Computed values

According to DFT-HSE06, SrLa2WO7 in Cmcm has a net magnetic moment μ of 0.00 μB/atom.
According to DFT-r2SCAN, intermetallic Y₃Ni₈ in Im3̄m has a net magnetic moment μ of 0.14 μB/atom.